{"compound": "MgNb₂Pt₉", "space_group": "P4/mmm, tetragonal", "method": "DFT-PBEsol", "remark": "without LO-TO splitting", "highest zone-center phonon frequency [cm-1]": 283}
{"compound": "Ga₃Al₃P₄N₂", "space_group": "P3m1, trigonal", "method": "DFT-PBEsol", "remark": "without LO-TO splitting", "highest zone-center phonon frequency [cm-1]": 603}
{"compound": "Mn₃FeCo₄", "space_group": "P4/mmm, tetragonal", "method": "DFT-PBEsol", "remark": "without LO-TO splitting", "highest zone-center phonon frequency [cm-1]": 314}
{"compound": "MgIr2Pb2", "space_group": "Pmmn", "method": "PET-MAD-S 1.6 (machine-learned potential)", "remark": "without LO-TO splitting", "highest zone-center phonon frequency [cm-1]": 276}
{"compound": "NaGaGeSe₄", "space_group": "I4̄, tetragonal", "method": "DFT-PBEsol", "remark": "without LO-TO splitting", "highest zone-center phonon frequency [cm-1]": 279}
{"compound": "Sc3CrN4", "space_group": "P2/c", "method": "PET-OMat-S (machine-learned potential)", "remark": "not the ground state; without LO-TO splitting", "highest zone-center phonon frequency [cm-1]": 645}
{"compound": "Sb₃Ga₂N₅", "space_group": "I4̄m2, tetragonal", "method": "SevenNet-l3i5 (machine-learned potential)", "remark": "without LO-TO splitting", "highest zone-center phonon frequency [cm-1]": 610}
{"compound": "L12 TiPd₃", "system": "biaxially strained by -1.2% in the (111) plane", "method": "MEAM (force field)", "remark": "without LO-TO splitting", "highest zone-center phonon frequency [cm-1]": 272}
{"compound": "Ba₂SnOS₃", "space_group": "Immm, orthorhombic", "method": "SevenNet-0+D3(BJ) (machine-learned potential)", "remark": "without LO-TO splitting", "highest zone-center phonon frequency [cm-1]": 392}
{"compound": "AuAlS₂", "space_group": "I4̄2d, tetragonal", "method": "DFT-r2SCAN", "remark": "without LO-TO splitting", "highest zone-center phonon frequency [cm-1]": 444}
{"compound": "TiPd₄Ge₃", "space_group": "I4/mmm, tetragonal", "method": "DFT-HSE06", "remark": "without LO-TO splitting", "highest zone-center phonon frequency [cm-1]": 233}
{"compound": "C₄H₅BrAtN₃", "space_group": "P1̄, triclinic", "method": "rVV10", "remark": "without LO-TO splitting", "highest zone-center phonon frequency [cm-1]": 3386}
{"compound": "Ca2HfO4", "space_group": "I4/mmm", "method": "DFT-PBEsol", "remark": "without LO-TO splitting", "highest zone-center phonon frequency [cm-1]": 658}
{"compound": "In₂PbZrO₆", "space_group": "R3, rhombohedral", "method": "SevenNet-l3i5+D3(BJ) (machine-learned potential)", "remark": "without LO-TO splitting", "highest zone-center phonon frequency [cm-1]": 589}
{"compound": "Cu₂HfP₂", "space_group": "P3̄m1, trigonal", "system": "biaxially strained by -0.5% in the (0001) plane", "method": "DFT-r2SCAN", "remark": "without LO-TO splitting", "highest zone-center phonon frequency [cm-1]": 361}
{"compound": "Pt3Ag5", "space_group": "R-3m", "method": "EAM (force field)", "remark": "without LO-TO splitting", "highest zone-center phonon frequency [cm-1]": 223}